| compound | space group | theory | static dielectric constant ε0 |
|---|---|---|---|
| BaCu2O4 | I41/a | r2SCAN | 12.7 |
| NaLiPdSe2 | Cmc21 | r2SCAN | 13.5 |
| CsLiCaS2 | I-4m2 | r2SCAN | 11.8 |
| BeAl2Po4 | I-4 | r2SCAN+rVV10 | 11.2 |